Calculated properties

Formula	Space group	Case	Method	Result	experiment
TeO2	Ia-3	-	r²SCAN+rVV10	density 5.78 g/cm³; cohesive energy 3.78 eV/atom	TeO2 (P41212): cohesive energy 241.8 kcal/mol; TeO2 (paratellurite, P41212): density 6 g/cm³ (293 K)
MgSb₆	P3̄1m, trigonal	-	r²SCAN+rVV10	density 5.14 g/cm³; energy above competing phases 184 meV/atom; cohesive energy 2.59 eV/atom; states at Fermi level 0.21 per eV per atom	-
BaLa2ZnSe5	Pnma	-	r²SCAN+rVV10	density 5.68 g/cm³; energy above competing phases 73 meV/atom; cohesive energy 4.84 eV/atom	-
Pb3UO6	C2/c	-	PBEsol	density 8.96 g/cm³; energy above competing phases 33 meV/atom	-
ThCuCsSe₃	Cmcm, orthorhombic	-	r²SCAN	density 5.93 g/cm³; energy above competing phases -93 meV/atom; cohesive energy 4.59 eV/atom	-
IrRe₃	P6₃/mmc, hexagonal	-	r²SCAN	density 21.49 g/cm³; energy above competing phases -62 meV/atom; cohesive energy 7.68 eV/atom; states at Fermi level 0.77 per eV per atom	-
Ca₆SbB₂O₆As	P3̄m1, trigonal	-	r²SCAN	density 3.28 g/cm³; cohesive energy 5.57 eV/atom	-
TaTe2	Pnma	-	r²SCAN+D4	density 8.93 g/cm³; energy above competing phases 22 meV/atom; states at Fermi level 0.45 per eV per atom	TaTe2 (monoclinic, C2/m): density 9.4 g/cm³ (298 K)
Ti₂₆La₄N₃₉	C2/m, monoclinic	-	r²SCAN	density 4.57 g/cm³; energy above competing phases 38 meV/atom; cohesive energy 6.35 eV/atom; states at Fermi level 0.15 per eV per atom	-
TlRhO2(OH)2	Pc	-	r²SCAN+rVV10	density 7.27 g/cm³; energy above competing phases 35 meV/atom; cohesive energy 4.00 eV/atom	-
Co3ZnN	Pm-3m	no spin	r²SCAN	density 8.53 g/cm³; cohesive energy 4.02 eV/atom; states at Fermi level 1.162 per eV per atom	-
AlRe₂Ti₃B₄	P6₃/mmc, hexagonal	-	r²SCAN	density 8.66 g/cm³; cohesive energy 6.40 eV/atom; states at Fermi level 0.501 per eV per atom	-
Sc₂₂MnGdTe₁₂Se₂₄	Pmm2, orthorhombic	-	r²SCAN+rVV10	density 4.81 g/cm³; energy above competing phases 55 meV/atom; cohesive energy 4.97 eV/atom	-
BaMgZnSe3	Cmcm	-	r²SCAN+rVV10	density 5.18 g/cm³; energy above competing phases 21 meV/atom; cohesive energy 3.85 eV/atom	-
W₅Ta₄	I4/mmm, tetragonal	-	r²SCAN	density 18.13 g/cm³; energy above competing phases 12 meV/atom; cohesive energy 8.06 eV/atom; states at Fermi level 0.63 per eV per atom	-
AlFe₃Mn	P2₁/c, monoclinic	-	r²SCAN	density 6.58 g/cm³; energy above competing phases 66 meV/atom; cohesive energy 4.25 eV/atom; states at Fermi level 0.56 per eV per atom	-
Ag2Ge13O24	P21/c	-	r²SCAN	density 6.28 g/cm³; energy above competing phases 37 meV/atom; cohesive energy 4.83 eV/atom; states at Fermi level 0.02 per eV per atom	-
Ni₁₀Ge₃O₁₆	R3̄m, rhombohedral	-	r²SCAN+U	density 6.18 g/cm³	-
Ba₂O	Ibam, orthorhombic	-	r²SCAN	density 3.24 g/cm³; cohesive energy 4.18 eV/atom; states at Fermi level 0.57 per eV per atom	-
BeHg₃S₄	I4̄2m, tetragonal	-	r²SCAN	density 6.85 g/cm³; energy above competing phases 51 meV/atom; cohesive energy 2.55 eV/atom	-
Au₆Cu₄Pd₆B	Im3̄m, cubic	-	r²SCAN	density 13.73 g/cm³; energy above competing phases 2 meV/atom; cohesive energy 4.09 eV/atom; states at Fermi level 0.34 per eV per atom	-
vanadium diantimonide (VSb₂)	I4/mcm, tetragonal	-	r²SCAN	density 7.60 g/cm³; energy above competing phases 98 meV/atom; cohesive energy 3.32 eV/atom; states at Fermi level 0.46 per eV per atom	-
SnGeO₂F₄	P2₁/c, monoclinic	-	r²SCAN+rVV10	density 5.63 g/cm³; energy above competing phases 67 meV/atom; cohesive energy 4.37 eV/atom	-
CsRu8Si6As2	P4/mmm	-	r²SCAN	density 7.72 g/cm³; energy above competing phases 36 meV/atom; cohesive energy 5.56 eV/atom; states at Fermi level 0.33 per eV per atom	-
Sn₂PtSe₂	P2₁/c, monoclinic	spin-restricted	r²SCAN+rVV10	density 8.10 g/cm³; cohesive energy 4.22 eV/atom	-
V2Si4O13	C2	-	r²SCAN+U	density 2.34 g/cm³	-
Ti₂HfMg₂CN₄	R3m, rhombohedral	-	r²SCAN	density 6.23 g/cm³; energy above competing phases 75 meV/atom; cohesive energy 6.02 eV/atom; states at Fermi level 0.06 per eV per atom	-
TaHf₁₃As₁₄	P6₃, hexagonal	-	r²SCAN	density 10.73 g/cm³; energy above competing phases 27 meV/atom; cohesive energy 5.76 eV/atom; states at Fermi level 0.31 per eV per atom	-
Ni₇Zr₄Si₈	P4̄2m, tetragonal	-	PBEsol	density 6.33 g/cm³; energy above competing phases 33 meV/atom; states at Fermi level 0.53 per eV per atom	-
Ga₆Mg₄Se₁₃	I4̄3m, cubic	-	r²SCAN+rVV10	density 3.90 g/cm³; energy above competing phases 142 meV/atom; cohesive energy 3.46 eV/atom	-
Cd₈K₁₆OTe₁₅	Pmn2₁, orthorhombic	-	r²SCAN+rVV10	density 3.94 g/cm³; energy above competing phases 25 meV/atom; cohesive energy 2.68 eV/atom	-
HfZr2TiFe6Al2	P3m1	-	r²SCAN	density 7.48 g/cm³; energy above competing phases 11 meV/atom; cohesive energy 5.11 eV/atom; states at Fermi level 0.53 per eV per atom	-